Calculated properties

DFT (LDA) gives Ni₆CoMn (P4/mmm, #123) an average DOS within approximately ±0.2 eV of the Fermi level of 1.276 states/eV per atom, a DOS spin polarization near EF of -55.24 % and a maximum atom-resolved spin moment of 3.159 μ_B.
revPBE gives CoIrRuW (Pmmm, #47) an average DOS within approximately ±0.2 eV of the Fermi level of 0.514 states/eV per atom and an average Fermi velocity of 4.751 10⁵ m/s.
DFT (r2SCAN) predicts that MoTi₃Si₄ (Pm, #6) has an average DOS within approximately ±0.2 eV of the Fermi level of 0.527 states/eV per atom.
DFT (r2SCAN) gives PdVTe₂S₂ (P2/m, #10) an average DOS within approximately ±0.2 eV of the Fermi level of 0.604 states/eV per atom.
rVV10 gives NbVS₄ (P6̄m2, #187) ((0001) plane strained biaxially by -2.4%) an average DOS within approximately ±0.2 eV of the Fermi level of 0.586 states/eV per atom, a DOS spin polarization near EF of -15.78 %, a maximum atom-resolved spin moment of 0.780 μ_B, a strain energy of 14.79 meV atom⁻¹ and a mean in-plane normal stress in the tension-positive convention of -5.527 GPa.
DFT (PBE) gives LiAg2Cd (Fm-3m) an average DOS within approximately ±0.2 eV of the Fermi level of 0.317 states/eV per atom, an average Fermi velocity of 11.41 10⁵ m/s, an isotropic shear modulus μ (Hill approximation) of 10.30 GPa, a VRH-averaged elastic modulus E of 29.22 GPa, a stiffness matrix element C11 of 60.60 GPa and a stiffness matrix element C12 of 59.51 GPa.
DFT (LDA) predicts that SnAu (P6₃/mmc, #194) (lattice parameters set to PtSn values) has an average DOS within approximately ±0.2 eV of the Fermi level of 0.307 states/eV per atom and an average Fermi velocity of 11.62 10⁵ m/s.
DFT (PBEsol) predicts that RhLaGe₃ (I4mm, #107) ((110) plane strained biaxially by -1.5%) has an average DOS within approximately ±0.2 eV of the Fermi level of 0.340 states/eV per atom, a strain energy of 5.418 meV atom⁻¹ and a mean in-plane normal stress in the tension-positive convention of -2.907 GPa.
DFT (PBE) gives Al₄Ni₃Pt (R3, #146) an average DOS within approximately ±0.2 eV of the Fermi level of 0.272 states/eV per atom.
DFT (LDA) predicts that Ni₂PdRuGe₄ (Pm, #6) ((001) plane strained biaxially by -2.25%) has an average DOS within approximately ±0.2 eV of the Fermi level of 0.294 states/eV per atom.
PW91 predicts that Hg₂AsCl (R3m, #160) has an average DOS within approximately ±0.2 eV of the Fermi level of 0.134 states/eV per atom.
DFT (PBE) gives In₄C₃ (R3̄m, #166) an average DOS within approximately ±0.2 eV of the Fermi level of 0.041 states/eV per atom.
DFT (PBE) predicts that Zr₂NO (R3̄m, #166) has an average DOS within approximately ±0.2 eV of the Fermi level of 0.385 states/eV per atom and an average Fermi velocity of 7.131 10⁵ m/s.
DFT (PBEsol) predicts that SbTaP₂I₂ (P6̄m2, #187) has an average DOS within approximately ±0.2 eV of the Fermi level of 0.451 states/eV per atom.
DFT (PBE) predicts that GeGaSbS4 (I-4m2) has an average DOS within approximately ±0.2 eV of the Fermi level of 0.129 states/eV per atom.
DFT (PBE) predicts that GaIn₄PAs₄ (I4mm, #107) ((001) plane strained biaxially by +2.25%) has an average DOS within approximately ±0.2 eV of the Fermi level of 0.608 states/eV per atom, a strain energy of 9.278 meV atom⁻¹ and a mean in-plane normal stress in the tension-positive convention of 2.667 GPa.